We ran HISS on a 2D sheet of MnPbBr4 in P2/m (1 layer) and found that its electron affinity (EA) is 3.4 eV.

When a 2D sheet of ordered AuBr0.5I0.5 in P4_2cm (2 layers) is calculated with DFT-LDA, the calculated Eg^dir is 1.337 eV.

When NiRu(11-20) in P3m1 (3.9 Å film) is calculated with hybrid DFT (HSE06) (remark: doubtful: it includes the strain energy of another functional's geometry), the surface energy γ is 2.1 J/m^2.

When Ni2SrGe2(1 0 1) in I4/mmm (11.5 Å film) is calculated with HISS, the near-Fermi-level density of states (DOS, window half-width ≈ 0.2 eV) is 0.417 states/eV per atom.

When HgCu2SiSeSTe2 in Cm is calculated with MS0, the effective mass of electrons is 0.18 m₀.

We ran PET-OMat-S (machine-learned potential) on a neutral C interstitial defect in TiTe in I4_1md (36-atom cell, Ti-rich) and found that its E_f is 1.9 eV.

When Ga4Rh5Ti(1 0 1) in P4/mmm (11.5 Å film) is calculated with HISS (remark: doubtful: it includes the strain energy of another functional's geometry), the surface energy γ is 2.3 J/m^2.

We ran DFT (r2SCAN) on In4Ni2Mg(10-11) in R-3m (3.7 Å film) (remark: doubtful) and found that its near-Fermi-level density of states (DOS, window half-width ≈ 0.2 eV) is 0.534 states/eV per atom.

When yuanjiangite (SnAu) is calculated with GAM, the near-Fermi-level density of states (DOS, window half-width ≈ 0.4 eV) is 0.394 states/eV per atom.

We ran r²SCAN+rVV10 on Ge substituting for Sn (site 1 of 2) in SnMgO2 in Pmm2 (1 in 6) and found that its substitution energy E_sub is 0.6 eV.

When Mn substituting for Mg (14-fold site) in AlSc5Mg4 in P4/mmm (1 in 16) is calculated with DFT (PBEsol), the near-Fermi-level density of states (DOS, window half-width ≈ 0.4 eV) is 0.927 states/eV per atom.

When a neutral Au-on-Ca antisite in CaAuAl in Pnma (24-atom cell) is calculated with r²SCAN+SOC, the near-Fermi-level density of states (DOS, window half-width ≈ 0.4 eV) is 0.389 states/eV per atom.

We ran DFT (r2SCAN) on Pd substituting for Cd in rock-salt CdS in Fm-3m (1 in 27) and found that its substitution energy E_sub is 1.3 eV.

When Cu substituting for Au in Au2Nb in Cmcm (1 in 24) is calculated with DFT (r2SCAN), the a is 8.567 Å, the lattice parameter b is 5.021 Å, the c is 4.807 Å, the average distance from the dopant site to its 12 nearest neighbors is 2.864 Å and the relative change in mean atomic volume is -0.707 %.

We ran DFT (PBEsol) on neutral interstitial Ti in Ti2KF7 in Cmmm (30-atom cell, from the pure elements) and found that its E_f is 2.9 eV.

We ran DFT (r2SCAN) on a neutral C vacancy defect (next to 6 Mo) in Mo2WTaC4 in P3m1 (32-atom cell) and found that its average nearest-neighbor outward relaxation at the defect site is 0.027 Å and its maximum atomic displacement in the host lattice is 0.048 Å.

We ran DFT-LDA on the (10-10) surface of Ba2Al in P-62m (7.6 Å film) (remark: doubtful: it includes the strain energy of another functional's geometry) and found that its surface energy γ is 0.6 J/m^2.

When a neutral W vacancy defect in Ti2WNbC4 in R-3m (32-atom cell) is calculated with DFT (r2SCAN), the near-Fermi-level density of states (DOS, window half-width ≈ 0.4 eV) is 0.270 states/eV per atom.

When AlHg2CuTe4 in Pmn2_1 is calculated with DFT (PBEsol) (remark: doubtful: the gap is so narrow that the bands may be crossed or inverted), the calculated electronic band gap is 0.1 eV.

When ZnPdY(10-10) in P-62m (12.5 Å film) is calculated with r²SCAN+D3(BJ), the E_vac − EF is 3.2 eV.

We ran DFT (PBEsol) on AgNi3Rh2Al2 in P-4m2 and found that its a is 3.981 Å, its c is 6.422 Å, its volumetric mass density is 8.872 g/cm3, its mean nearest-neighbour distance is 2.515 Å, its average nearest-neighbor distance around Al (CN = 12) is 2.592 Å and its average nearest-neighbor distance around Rh (CN = 12) is 2.645 Å.

We ran hybrid DFT (HSE06) on Sb substituting for Sn in zinc-blende Si0.5Sn0.5 (1 in 16) (remark: doubtful: it includes the strain energy of another functional's geometry) and found that its substitution energy E_sub is 1.1 eV.

When Pd2Co3Fe5(1 1 0) in P4/mmm (7.7 Å film) is calculated with DFT (r2SCAN) (remark: doubtful), the spin polarization P close to the Fermi level is -43.98 %.

We ran DFT (PBEsol) on a neutral In vacancy defect in Al2GaIn3N6 in R3 (24-atom cell) and found that its total magnetization of the cell is 3 μB and its largest on-site spin moment is 0.578 μB.

When GaInAg2Se2Te2 in C2 is calculated with DFT (PBEsol), the calculated electronic gap between occupied and empty levels is 0.147 eV.

When a sheet of MoSeTe in Imm2 (2 layers) is calculated with HISS, the calculated electronic band gap is 1.6 eV.

We ran BEEF-vdW on a neutral H interstitial defect in NiFeAs in P31m (27-atom cell, from the pure elements) (remark: not the ground state; doubtful: it includes the strain energy of another functional's geometry) and found that its E_f is 1.1 eV.

We ran hybrid DFT (HSE06) on CoSeS in P2_13 and found that its calculated electronic band gap is 0.0 eV.

When B2 TlLi(1 1 0) (7.2 Å film) is calculated with hybrid DFT (HSE06), the near-Fermi-level density of states (DOS, window half-width ≈ 0.2 eV) is 0.393 states/eV per atom.

When neutral Mo on the Se site (site 2 of 4) in MoW2TaSe8 in P-6m2 (36-atom cell, from the pure elements) is calculated with rVV10, the E_f is 4.6 eV.

We ran DFT (r2SCAN) on neutral Mo on the Ni site in NiMoSrP2 in I-4m2 (25-atom cell) and found that its average nearest-neighbor outward relaxation at the defect site is 0.111 Å and its maximum atomic displacement in the host lattice is 0.112 Å.

We ran DFT (PBEsol) on Pd3TeS2 in R32 (remark: doubtful: the cell and its end members may not have kept one structure) and found that its energy of mixing ΔE_mix (reference states: PdTe and PdS, both in space group P63/mmc) is 43.54 meV per atom.